DFT results

* Ba2CuN2 (No. 139): r2SCAN average QTAIM charge of Ba 1.37 e, average QTAIM charge of Cu 0.27 e, average QTAIM charge of N -1.51 e
* C11H10Cl2N2O9 (P21212): r2SCAN+rVV10 average QTAIM charge of C 0.30 e, average QTAIM charge of H 0.23 e, average QTAIM charge of O -1.06 e, average QTAIM charge of N -1.34 e, average QTAIM charge of Cl 3.30 e